Calculated properties

Al3 Mo1 Nb12 (Pmmm), neutral niobium vacancy (site 1 of 5), 32-atom simulation cell, with respect to the elemental phases by HSE06 (remark: doubtful: it includes the strain energy of another functional's geometry) -> E_form 3.47 eV
Au1 Bi2 Sn1 (Pmmn), (100) slab, film thickness 5.9 Å by mBEEF (remark: doubtful) -> density of electronic states g(E) within roughly 0.2 eV on either side of the Fermi level 0.525 states/eV per atom
Mg5 Mn1 Pt6 (Immm), (001) slab, film thickness 18.7 Å by HSE06 -> density of electronic states g(E) within roughly 0.2 eV on either side of the Fermi level 0.234 states/eV per atom, spin polarization around the Fermi energy 9.25 %, maximum site-projected spin moment 4.409 μB
Cs1 O1 S2 V2 (P4/mmm) by r²SCAN+rVV10 -> density of electronic states g(E) within roughly 0.4 eV on either side of the Fermi level 0.298 states/eV per atom, maximum site-projected spin moment 1.733 μB